Simulation summary

We ran HSE06 hybrid DFT on the (101) facet of Au1 In4 Rh1 in P4/mmm (slab thickness = 7.4 Å) (remark: doubtful: it includes the strain energy of another functional's geometry) and found that its surface energy σ is 0.78 J/m^2.
When the (100) surface of In2GaTe2Se in Imm2 (4.2 Å film) is calculated with r2SCAN meta-GGA, the vacuum work function is 4.92 eV.